DFT results

* rhombohedral ordered PbSe0.5Te0.5 [R-3m, no. 166]: GFN1-xTB (tight binding) total-energy difference E − E(ordered Imma) -28.11 meV/atom